Computed values

Calculations on holes in In₄CdAs₄Se (No. 160) with r2SCAN+SOC (remark: The undoped crystal's own electrons and holes change the coefficient by 10 μV/K or more up to 10¹⁸ per cm³ at 300 K, up to 10¹⁹ at 600 K and up to 10²⁰ at 900 K, and the second set's often at heavier doping and lower temperature too. Those values, of which some even have their sign reversed, hang on the gap, and on giving electrons and holes the same relaxation time. r2SCAN usually makes a gap too narrow. HSE06 gives these bands a gap of 0.35 eV) yield a highest power factor over relaxation time (with a coefficient of at least 100 microvolt per K, 300 K) of 1.9 ×10¹⁰ W/(m K² s).
With r2SCAN+rVV10, we obtain for strontium tin sulfide (Sr₂SnS₄) (No. 40) a rms displacement at 298 K (S, a) of 0.114 Å, a rms displacement at 298 K (S, b) of 0.120 Å and a rms displacement at 298 K (S, c) of 0.114 Å.
Calculations on LaFe₃Al₉ intermetallic (No. 12) with r2SCAN+SOC yield an orbital moments (spins along b, La) of -0.003 μB and an orbital moments (spins along [1 0 0.86], La) of -0.008 μB.
With r2SCAN with HSE06 band edges, we obtain for aluminum on the vanadium site in aluminum vanadium oxide (AlVO₄) (No. 12) (at the allowed chemical potentials that minimize its formation energy) a formation energy with Fermi level at valence band top (charge +1) of 2.01 eV, a formation energy with Fermi level at valence band top (charge -1) of 5.05 eV and a formation energy with Fermi level at valence band top (charge -2) of 7.36 eV.
With r2SCAN with HSE06 band edges, we obtain for a niobium substitutional on hafnium in calcium bismuth hafnium oxide (CaBi₂HfO₆) (No. 146) a zero phonon line (hole capture at charge 0) of 3.09 eV, a relaxation energy (hole capture at charge 0) of 1.58 eV, a mean phonon energy (hole capture at charge 0) of 29 meV, a lower bound on the Huang Rhys factor (hole capture at charge 0) of 54.0, a classical barrier to nonradiative capture (hole capture at charge 0) of 0.36 eV and an emission peak if radiative (hole capture at charge 0) of 1.51 eV.
Calculations on orthorhombic W₃In₂O₁₂ with DFT (r2SCAN) yield a hole Frohlich coupling of 7.52.
With GW (G₀W₀@r2SCAN), we obtain for wurtzite-stannite SnHgAg₂S₄ a calculated least direct gap of 1.12 eV, a calculated band gap with spin-orbit coupling of 1.11 eV and a calculated least direct gap with spin-orbit coupling of 1.11 eV. As measured, it has a band gap of 1.32 eV (wurtzite-stannite).
Calculations on C on O's site in two-layer pseudowollastonite (CaSiO3) (C2/c) (site 8f at 0.11 0.31 0.75, in the growth that favours it most) with r2SCAN with HSE06 band edges (remark: further charges may be stable) yield a formation energy with Fermi level at valence band top (charge +4) of -2.42 eV and a formation energy with Fermi level at valence band top (charge +3) of -1.79 eV.
With DFT (r2SCAN), we obtain for the 193Ir Mössbauer spectrum of ScRhIrZn intermetallic (No. 47) a quadrupole splitting (Ir) of -2.31 mm/s, a field gradient Vzz (Ir) of -14.9 ×10²¹ V/m² and a field gradient's asymmetry (Ir) of 0.22.
With r2SCAN+rVV10 with HSE06 band edges, we obtain for tetragonal Ba₃TiS₅(001) deposited on tetragonal bismuth oxyfluoride (001) (remark: this method missed its lab check) a conduction offset (film less substrate) of 0.47 eV.
Calculations on Au₆Zn₈Sn intermetallic (No. 148) with DFT (r2SCAN) yield a field gradient Vzz (Au) of -10.2 ×10²¹ V/m², a field gradient's asymmetry (Au) of 0.59, a quadrupole coupling size (Au) of 135 MHz and a highest NQR line (Au) of 71.2 MHz.
Calculations on rubidium silver sulfide (RbAg₃S₂) (No. 12) with r2SCAN+SOC (remark: The undoped crystal's own electrons and holes change the coefficient by 10 μV/K or more up to 10¹⁸ per cm³ at 600 K and up to 10¹⁹ at 900 K, and the second set's often at heavier doping and lower temperature too. Those values, of which some even have their sign reversed, hang on the gap, and on giving electrons and holes the same relaxation time. r2SCAN usually makes a gap too narrow. HSE06 gives these bands a gap of 1.15 eV) yield a undoped Seebeck coefficient (best conducting, 300 K) of -45 μV/K.
Calculations on BaIrIn intermetallic (No. 14) with DFT (r2SCAN) yield a quadrupole coupling size (Ir) of 477 MHz and a highest NQR line (Ir) of 253 MHz.
Calculations on antimony on the niobium site in stibiocolumbite (NbSbO₄) (at the allowed chemical potentials that minimize its formation energy) with r2SCAN with HSE06 band edges (remark: further charges may be stable) yield a formation energy with Fermi level in mid gap of 0.10 eV.
Calculations on the germanium self-interstitial in tetragonal Er₂Ge₂O₇ (at the allowed chemical potentials that minimize its formation energy) with r2SCAN with HSE06 band edges (remark: further charges may be stable) yield a formation energy with Fermi level at valence band top (charge +1) of 1.73 eV.
With DFT (r2SCAN), we obtain for cesium mercury palladium fluoride (CsHgPdF₅) (No. 74) a field gradient Vzz (Hg) of 13.5 ×10²¹ V/m² and a field gradient's asymmetry (Hg) of 0.49.
With r2SCAN+rVV10 shifted to the HSE06 gap, we obtain for cesium calcium chloride (Cs₃Ca₂Cl₆) (No. 139) a calculated onset above band gap of 0.01 eV, an onset of direct absorption at 10 per μm of 1.63 eV, a direct absorption at 589 nm of 4.8 per μm and an efficiency of an ideal solar cell 0.5 μm thick by direct absorption of 23.1 %.
Calculations on La₂Pd₆Au intermetallic (No. 164) with DFT (r2SCAN) yield a field gradient Vzz (Au) of -20.7 ×10²¹ V/m², a field gradient's asymmetry (Au) of 0.00, a quadrupole coupling size (Au) of 274 MHz and a highest NQR line (Au) of 137 MHz.
Calculations on cobalt silicide (Co₅Si) (No. 65) with r2SCAN+SOC yield a magnetic anisotropy constant of 0.070 MJ/m³, a magnetic anisotropy energy of 0.0057 meV per magnetic atom, a magnetic anisotropy field of 0.12 T, a magnetic hardness parameter of 0.20 and a bound on the energy product of 130 kJ/m³.
With HSE06+SOC, we obtain for electrons in yttrium tin fluoride (YSnF₇) (No. 14) a Seebeck coefficient at 600 K (doping 1e+21 per cm³) of -38 μV/K.
With DFT (r2SCAN), we obtain for Ba₆AgIn intermetallic (No. 139) a field gradient Vzz (Ag) of 2.40 ×10²¹ V/m², a field gradient's asymmetry (Ag) of 0.00, a field gradient Vzz (In) of 3.34 ×10²¹ V/m², a field gradient's asymmetry (In) of 0.00, a quadrupole coupling size (In) of 62.3 MHz and a highest NQR line (In) of 10.4 MHz.
With DFT (r2SCAN), we obtain for NbIr₃ intermetallic (No. 194) a field gradient Vzz (Ir) of -10.4 ×10²¹ V/m² and a field gradient's asymmetry (Ir) of 0.55.
With DFT (r2SCAN), we obtain for CeAgCd₂ intermetallic (No. 225) a mean Bader basin volume (Ce) of 22.1 Å³, a mean Bader basin volume (Ag) of 23.8 Å³ and a mean Bader basin volume (Cd) of 23.8 Å³.
Calculations on the 193Ir Mössbauer spectrum of Zr₆Rh₅Ir intermetallic (No. 71) with DFT (r2SCAN) yield a quadrupole splitting (Ir) of 0.32 mm/s, a field gradient Vzz (Ir) of 2.03 ×10²¹ V/m² and a field gradient's asymmetry (Ir) of 0.32.
With DFT (r2SCAN), we obtain for La3IrAl3Si2 (P-62m) a field gradient's asymmetry (La) of 0.25, a field gradient Vzz (Ir) of 0.91 ×10²¹ V/m² and a field gradient's asymmetry (Ir) of 0.00.
With r2SCAN+U shifted to the HSE06 gap, we obtain for strontium scandium tungsten oxide (Sr₂ScWO₆) (No. 14) a direct absorption at 589 nm of 13 per μm.
Calculations on Ni3Pt4Si (I4/mmm) with DFT (r2SCAN) yield a field gradient Vzz (Pt) of -11.3 ×10²¹ V/m² and a field gradient's asymmetry (Pt) of 0.77.
With r2SCAN with HSE06 band edges, we obtain for a sulfur substitutional on nitrogen in Hf₂ON₂ (No. 139) a zero phonon line (hole capture at charge 0) of 2.17 eV and an emission peak if radiative (hole capture at charge 0) of 1.04 eV.
With r2SCAN+SOC, we obtain for Mn₂AgZn₉ intermetallic (No. 123) a magnetic anisotropy constant of 0.21 MJ/m³ and a magnetic anisotropy energy of 0.11 meV per magnetic atom.
Calculations on delafossite CuInO2 (R-3m) with GW (G₀W₀@r2SCAN) yield a calculated band gap of 1.78 eV.
With r2SCAN with HSE06 band edges, we obtain for Hf on La's site in pyrochlore La2Hf2O7 (Fd-3m) a zero phonon line (hole capture at charge -2) of 4.70 eV, a relaxation energy (hole capture at charge -2) of 1.23 eV, a mean phonon energy (hole capture at charge -2) of 45 meV, a classical barrier to nonradiative capture (hole capture at charge -2) of 2.45 eV, an emission peak if radiative (hole capture at charge -2) of 3.47 eV and an emission width at 300 K (hole capture at charge -2) of 0.66 eV.
With DFT (r2SCAN), we obtain for Zr6Rh5Au (Immm) a field gradient Vzz (Au) of -4.12 ×10²¹ V/m², a field gradient's asymmetry (Au) of 0.30, a quadrupole coupling size (Au) of 54.5 MHz and a highest NQR line (Au) of 27.7 MHz.